Calculated properties

| formula | space group | method | remark | formation energy [eV/atom] | measured |
|---|---|---|---|---|---|
| Rb2TeBr3Cl3 | Cm | BLYP | - | -1.21 | - |
| ZrSn2S3Se3 | R3 | r2SCAN+D3(BJ) | - | -0.86 | - |
| In7As2Sb5 | R3m | GGA-PBEsol | - | -0.09 | - |
| K2ThSnSeS3 | Pm | PET-MAD-S 1.6+D3(BJ) (machine-learned potential) | - | -1.63 | - |
| NbNiSn | F-43m | GGA-PBEsol | - | -0.21 | - |
| ZnIrF6 | R-3 | DFT-LDA | doubtful: it includes the strain energy of another functional's geometry | -1.92 | - |
| SbSeI | P63mc | r2SCAN+D3(BJ) | - | -0.44 | SbSeI (Pnma): formation enthalpy = -22.3 kcal/mol (vapour pressure measurement) |
| MgZr3 | Cmcm | r2SCAN meta-GGA | - | 0.07 | - |
| WPtS3Te | P3m1 | SCAN | doubtful: it includes the strain energy of another functional's geometry | -0.34 | - |
| HfSi | Fm-3m | DFT-LDA | - | -0.61 | HfSi (Pnma): formation enthalpy = -142 kJ/mol (298 K) |
| Ti3TaNb2Mo3Al3 | Cmm2 | HSE06 hybrid DFT | - | -0.34 | - |
| RbKNaSb | F-43m | GGA-PBEsol | - | -0.40 | - |
| Zn2SnS4 | I-42m | r2SCAN meta-GGA | - | -0.75 | - |
| WRh2Al | I4/mmm | optPBE-vdW | doubtful: it includes the strain energy of another functional's geometry | -0.37 | - |
| Ti3Mo3Ge2Si | P-62m | GGA-PBEsol | - | -0.57 | - |
| TaPt2 | Cmcm | AM05 | - | -0.75 | - |
| ScInBiO2 | I4mm | revTPSS | doubtful: it includes the strain energy of another functional's geometry | -1.71 | - |
| ReCrB2 | Amm2 | RPA@r2SCAN | - | -0.33 | - |
| RbK3Zn2Se4 | Cm | PET-MAD-S 1.6 (machine-learned potential) | - | -1.25 | - |
| V2AlO | P63/mmc | WC | doubtful: it includes the strain energy of another functional's geometry | -1.07 | - |
| MgYAu2 | P63/mmc | r2SCAN meta-GGA | - | -0.83 | - |
| Mo4Pt3Ag | Cmm2 | HSE06 hybrid DFT | doubtful: it includes the strain energy of another functional's geometry | -0.08 | - |
| Li3BiTe4 | Cmmm | PET-OMAD-S (machine-learned potential) | - | -0.55 | - |
| InBiSb2O6 | Pc | r2SCAN meta-GGA | - | -1.41 | - |